DFT results

compound, space group, system, theory, remark, "vertical transition energy for radiative electron capture, initial charge state 0 [eV]"
monoclinic HfO2, P21/c, "Co on Hf's site, net spin 5 μB at charge 0 and 4 μB at charge -1", DFT (r2SCAN), the same atoms are lower as another defect; the spin is unsure; such energies were too low in their lab check, 3.36